formula, space group, case, theory, remark, result
KAgAl2S4, I-42m, -, DFT (r2SCAN), -, low-frequency dielectric constant 7
monoclinic InCdCuS3, Cm, -, HISS, -, "calculated direct gap E_g,dir 1.726 eV"
trigonal PtV2S2Se4, P3m1, -, HISS, -, total magnetic moment per atom 0.3 μB/atom
rhombohedral Ni3IrY2, R-3m, -, HISS+SOC, without LO-TO splitting, ω_max(Γ) 267 1/cm
PdNiSn2, P4/mmm, -, DFT (LDA), doubtful: it includes the strain energy of another functional's geometry, formation energy -0.1 eV/atom
orthorhombic GaLaTe2, Pmc2_1, -, DFT (PBEsol), -, electron effective mass 0.73 mₑ
Ga2AlBSb4, P3m1, -1% biaxial strain in the (0001) plane, DFT (r2SCAN), -, volume per atom 26 Å^3/atom
rhombohedral Zn2BeMgTe4, R3m, under biaxial strain of -0.8% in the (10-10) plane, MACE-MPA-0 (machine-learned potential), -, lowest zone-center optical phonon frequency (negative if imaginary) 33.05 1/cm
rhombohedral Zr3S2Se4, R3, at a pressure of 1.5 GPa, r2SCAN+rVV10, -, calculated energy band gap 0.6 eV
tetragonal Sn4NiAu, P4/mmm, -, TM, -, electronic DOS in a window of about ±0.4 eV centered on the Fermi energy 0.443 states/eV per atom
rhombohedral FeCr3Mo2, R-3m, at a pressure of 4 GPa, DFT (r2SCAN), -, calculated energy band gap 0.0 eV
cubic AlYF6, Fm-3m, -, HSE06+BSE, -, E_B of the lowest-lying direct exciton 2.317 eV; lowest optically allowed excitonic transition energy 8.067 eV; refractive index at λ = 589 nm from the Bethe–Salpeter equation 1.451